Q: What does BEEF-vdW give for Hf₃SiO in Cmcm, No. 63 (applied [100]–[010] shear of +6.75%)?
A: The electronic DOS in a window of about ±0.2 eV centered on the Fermi energy is 0.299 states/eV per atom.

Q: What does r²SCAN give for monoclinic Ag₂CO₃ (-0.75% [100] uniaxial strain)?
A: The theoretical bandgap energy is 0.80 eV.
Experiment gives unstrained Ag2CO3 (monoclinic, P21/m) a band gap of 2.5 eV.

Task: estimate the GGA-PBEsol result for La₄AlGa₃O₁₂ in P1̄, No. 2.
Answer: K0 175 GPa

Task: estimate the WC result for UCu₂As₂ in P3̄m1, No. 164.
Answer: electronic DOS in a window of about ±0.2 eV centered on the Fermi energy 0.828 states/eV per atom, degree of spin polarisation around EF 99.42 % and largest on-site spin moment 1.879 μB

Q: What does HSE give for YCuO₃ in R3̄c, No. 167 (+0.8% equibiaxial strain in (0001))?
A: The theoretical bandgap energy is 0.00 eV.

Q: What does rVV10 give for CoC4N2H4Cl2 in Cmmm?
A: The ΔHf is -0.27 eV atom⁻¹.

Task: estimate the SevenNet-0 (machine-learned potential) result for Cu₅AgSe in P4/mmm, No. 123.
Answer: isotropic shear modulus μ (Hill approximation) 25.84 GPa, aggregate Young's modulus Y (VRH) 71.19 GPa, second-order elastic constant C11 120.4 GPa, second-order elastic constant C12 93.20 GPa, second-order elastic constant C13 80.78 GPa and second-order elastic constant C33 122.3 GPa

Q: What does GGA-PBEsol give for MnNi₂InN in P4/mmm, No. 123?
A: The a-axis lattice constant is 3.875 Å and the mean bond length between the Ni site and its 2 nearest neighbours is 1.937 Å.

Task: estimate the MGGAC result for AuScSe₂ in P3m1, No. 156 (at the lattice parameters of AgScSe₂).
Answer: conduction-band effective mass 0.80 m_e

Q: What does HSE give for Cu₂ZnGeS₄ in Ama2, No. 40 (-2% equibiaxial strain in (001))?
A: The a-axis lattice constant is 7.427 Å and the unit-cell edge length b is 7.412 Å.

Q: What does r²SCAN give for AgCd₂AlSe₄ in I4̄2m, No. 121?
A: The ΔHf is -0.75 eV atom⁻¹.

Task: estimate the r²SCAN result for ScInS3 in P2/m.
Answer: atomic volume 27.9 Å³/atom

Task: estimate the r2SCAN+D3(BJ) result for C₃H₅AuClN in P2₁/m, No. 11 (under 1 GPa).
Answer: atomic volume 11.2 Å³/atom

Task: estimate the LDA result for Sn₂SSe₃ in C2/m, No. 12 (ordered C2/m structure with 46% unlike-atom pairs) (remark: doubtful: it includes the strain energy of another functional's geometry).
Answer: energy difference ΔE with respect to the Cm arrangement having 50% dissimilar-atom pairs 0.064 meV per atom

Task: estimate the r²SCAN result for CuBi2O6 in C2.
Answer: atomic volume 12.9 Å³/atom

Task: estimate the r²SCAN result for In₂Ga₃Al₂P₇ in R3m, No. 160 (-1.5% [11̄00] uniaxial strain).
Answer: theoretical bandgap energy 1.27 eV

Task: estimate the rVV10+U result for C₆H₂₃N₃NiO₇S in P1̄, No. 2.
Answer: largest on-site spin moment 1.753 μB

Q: What does r²SCAN give for NbCrPt6 in P-6m2?
A: The Debye temperature (elastic) is 293.1 K.

Q: What does HSE06+D3 give for C₄H₁₀N₄O₂ in P2₁/c, No. 14?
A: The theoretical bandgap energy is 5.81 eV.

Task: estimate the GGA-PBEsol result for CdMoN₂ in P6₃mc, No. 186.
Answer: atomic volume 11.7 Å³/atom

Task: estimate the GGA-PBEsol result for MoMnNi₂ in I4/mmm, No. 139.
Answer: second-order elastic constant C12 203.2 GPa, second-order elastic constant C13 195.5 GPa, second-order elastic constant C33 356.7 GPa, second-order elastic constant C44 157.9 GPa, largest on-site spin moment 1.956 μB and Poisson's ratio (Voigt–Reuss–Hill average) 0.305

Q: What does BLYP give for YAgSn in P6₃mc, No. 186 (+1.2% equibiaxial strain in (0001))?
A: The electronic DOS in a window of about ±0.2 eV centered on the Fermi energy is 0.167 states/eV per atom.

Q: What does GGA-PBEsol give for SrCaSnPbTe₄ in P2/m, No. 10 (+3% [010] uniaxial strain)?
A: The mh* (harmonic average over directions) is 0.270 m_e, the total energy per atom referenced to zero strain is 3.904 meV per atom and the tension-positive uniaxial stress is 1.263 GPa.

Q: What does rMS-RPBEl give for TaMoPt₈ in Cmmm, No. 65 (remark: doubtful: the average over energy may be far from the value at the Fermi level itself, and can even change the other way)?
A: The electronic DOS in a window of about ±0.2 eV centered on the Fermi energy is 1.069 states/eV per atom.